Calculated properties

At the WC level, BiNaSe₂ in R3m, #160 shows a CBM effective mass of 0.16 m_0.

According to r²SCAN+D3(BJ), AsBa₄BrClRh in P2/m, #10 has a CBM effective mass of 0.48 m_0.

According to DFT (PBEsol), Al₆AsP₅ in P-4m2, #115 has a CBM effective mass of 0.31 m_0.

According to DFT (r2SCAN), Li₆NP in P-3m1, #164 (2 + 2 superlattice) has a CBM effective mass of 0.32 m_0.

According to DFT (PBEsol), Cd₄HgMgSe₅Te in Cm, #8 has a CBM effective mass of 0.05 m_0.

According to DFT (r2SCAN), As₄Li₆LuY in C2/m, #12 (remark: doubtful) has a CBM effective mass of 0.34 m_0.

According to r²SCAN+D3(BJ), BrMgNSr in R-3m, #166 has a CBM effective mass of 0.25 m_0.

According to vdW-DF3-opt1, B₃N₂P in I-4m2, #119 has a CBM effective mass of 0.43 m_0.